Q: What does HSE06 give for NbMoN2 [No. 26]?
A: The electronic DOS in a window of about ±0.2 eV centered on the Fermi energy is 0.356 states/eV per atom.

Task: estimate the TPSS result for Ca2SnGeSe4 [No. 10] (-1.5% isotropic strain within the (001) plane).
Answer: calculated electronic band gap 1.09 eV

Q: What does PBEsol give for Be2Cd2ZnHgS6 [Cm] (remark: doubtful)?
A: The ⟨ε∞⟩ is 6.561 and the long-wavelength refractive index n∞ averaged over polarisation directions is 2.561.

Q: What does PBEsol give for Au2In3Ag [No. 160]?
A: The lowest optical-branch frequency at the BZ center (negative for an imaginary mode) is 30.92 cm⁻¹, the ab-plane electron-phonon resistivity at 300 K is 7.541 micro-ohm cm, the phonon resistivity ρph parallel to c at T = 300 K is 9.764 micro-ohm cm, the e-ph coupling constant is 0.369 and the mean free path of electrons at 300 K is 15.03 nm.

Task: estimate the BEEF-vdW result for Y3GaO [No. 221].
Answer: V/N 21.0 A^3/atom

Task: estimate the MVS result for CoNiZnSi [No. 216].
Answer: calculated electronic band gap 0.00 eV

Q: What does GAM give for In4BiSb2Se [I-42m]?
A: The V/N is 39.8 A^3/atom.

Q: What does PBEsol give for Lu2Zr2Ag [No. 139]?
A: The ΔHf is -0.09 eV/atom.